First-principles data

crystal	symmetry	system	theory	remark	net moment change per monovacancy (ΔM$_{vac}$) [μB]
O$_6$Pa$_2$Pb	Immm, orthorhombic	V$_{O}$ (q = 0)	r²SCAN	unsure	0.00